First-principles data

Crystal  Symmetry  Theory  ΔHf [eV/atom]
InLuZn2  #225  HSE06 hybrid DFT  -0.24
O4SSb4Se  #6  MACE-MPA-0+D3(BJ) (machine-learned potential)  -1.02
CsHPd2  #227  DFT (PBEsol)  -0.17
Al3CuNiRu  #38  HSE06 hybrid DFT  -0.44